TiN (Fm-3m), ordered alloy with Cr on 1 of 8 Ti sites, neutral Ti7CrN8 cell of symmetry Fm-3m / r²SCAN (remark: good to about 1 Å³) / misfit volume per Cr solute atom with respect to the pure host -1.1 Å³